DFT results

crystal & system & functional & remark & Zn 2p core-level shift (CLS) from the mean Zn binding energy in the pristine film [eV] \\
\hline
amorphous InGaZnO4 & Zn atom (with a share of the trapped electrons; neighbours O at 1.95, 2.00 and 2.14 Å; nearest metal Zn at 2.48 Å; 3.54 Å from the defect) at interstitial H (charge -1; as a hydroxyl; nearest metals Zn at 2.3 Å, In at 2.4 Å, Zn at 2.4 Å, Zn at 2.5 Å and Zn at 2.8 Å) & r2SCAN ΔSCF & not checked against measurements; a learned potential made the glass; it may ionize in a larger cell; metals trap two of the electrons, and in HSE06 such forms are almost never as stable as charge +1; includes a lasting rearrangement of the glass; without the cell's charged background, about 0.2 eV higher per unit of positive charge & -0.63 \\